Computed values

[r2SCAN+rVV10] Sc4CSe3 (I4/mmm): cell volume per atom = 18.6 Å3/atom
[r²SCAN] Fe1 Ni2, slab cut parallel to the (001) plane, with a thickness of about 9 Å: near-Fermi-level density of states (DOS, window half-width ≈ 0.2 eV) = 0.640 states/eV per atom, spin polarization P close to the Fermi level = -57.25 %, largest single-site spin moment (m_max) = 3.303 μB
[HSE12s] Cs2SeCl6 (Fm-3m), (110) surface, 10.9 Å film: calculated minimum direct energy gap = 3.567 eV
[PET-OMAD-S (machine-learned potential)] rhombohedral Al4 C6 Hf2 Zr1 (R3m, #160), lead substituting for aluminum (site 3 of 4), substituted fraction x = 1/16: substitution energy E_sub = 3.68 eV
[LAK] orthorhombic Al7 As5 P2 (Imm2, #44), silicon substituting for arsenic (site 3 of 3), substituted fraction x = 1/10 (remark: doubtful: it includes the strain energy of another functional's geometry): substitution energy E_sub = 2.55 eV
[GGA-PBEsol] wolframite-type indium vanadate (P2/c, #13), zinc substituting for vanadium, substituted fraction x = 1/4: calculated largest eigenvalue gap in the neighborhood of the Fermi level = 1.438 eV, calculated electronic gap between occupied and empty levels = 0.000 eV
[r²SCAN] TaC (P63/mmc): lattice constant a = 3.141 Å, cell parameter along the c axis = 5.501 Å
[LDA] tetragonal Ga2 S1 Si1 (I-42d, #122), zinc substituting for gallium, substituted fraction x = 1/20 (remark: doubtful): net magnetic moment of the simulation cell (spin only) = 0.158 μB, largest single-site spin moment (m_max) = 0.014 μB
[WC] rhombohedral Al1 Nb2 Ta3 (R-3m, #166) (remark: doubtful: it includes the strain energy of another functional's geometry): heat of formation = 0.07 eV/atom
[rSCAN] trigonal Cr1 Rb1 Se2 (P-3m1, #164): direction-averaged hole mass m_h (harmonic mean) = 0.703 mₑ, largest single-site spin moment (m_max) = 3.205 μB
[AM05] cubic Au1 Bi1 Sr1 (F-43m, #216), neutral strontium-site vacancy, 24-atom cell, μ_i = μ_i(pure element) (remark: doubtful: it includes the strain energy of another functional's geometry): energy of formation = 3.13 eV
[HSE06] Mg3Y2 (P4/mmm): near-Fermi-level density of states (DOS, window half-width ≈ 0.4 eV) = 0.648 states/eV per atom